DFT results

Within r²SCAN+U, Ba$_3$Ni$_3$ReO$_{12}$ [Cm] is found to have a density of 6.39 g/cm³ and a signed distance to the hull of all other phases (positive above) of 129 meV atom⁻¹.

CaAl$_2$Se$_4$ [R-3m] was studied in r²SCAN+rVV10, where its density equals 3.79 g/cm³, its signed distance to the hull of all other phases (positive above) equals 98 meV atom⁻¹ and its E$_{coh}$ per atom equals 4.23 eV atom⁻¹.